AlInSb2 in P3m1
functional: PBE
length of lattice vector a: 4.530 Å
lattice parameter c: 7.471 Å
ρ: 4.818 g/cm3
mean nearest-neighbour (NN) spacing: 2.744 Å

C2HfN3Nb2Zr2 in Imm2, +1.6% uniaxial strain along [100]
functional: PBEsol
length of lattice vector a: 3.244 Å
unit-cell edge length b: 4.498 Å
lattice parameter c: 15.87 Å
ρ: 8.792 g/cm3
mean nearest-neighbour (NN) spacing: 2.231 Å
minimum first-shell distance around C: 2.191 Å

4H-Ge, +2% biaxial strain in the (0001) plane
functional: Tersoff (force field)
energy difference ΔE with respect to the unstrained lattice: 9.987 meV/atom
average in-plane stress (tensile positive): 3.414 GPa

MoS4W, two-dimensional structure, +1.6% uniaxial strain along a shortest lattice vector
functional: PBEsol
CBM depth below vacuum: 4.14 eV

NbO4Ti in I-4m2, on the lattice of NbWO4
functional: PBE
computed E_gap: 0.00 eV

AlMn2O4 in Imma, +1% biaxial strain in the (001) plane
functional: PBE
magnetic moment: 0.00 μB/atom

PtZrSSe3, sheet, -0.75% biaxial strain in its plane
functional: PBEsol
mean nearest-neighbour (NN) spacing: 2.501 Å
z_max − z_min of the atomic positions: 3.339 Å
minimum first-shell distance around Zr: 2.487 Å
distance from Zr to its farthest first-shell neighbor: 2.767 Å

Cd2S7SeZn6 in Cm, -0.75% biaxial strain in the (010) plane
functional: Stillinger-Weber (force field)
energy difference ΔE with respect to the unstrained lattice: 1.026 meV/atom
average in-plane stress (tensile positive): -1.031 GPa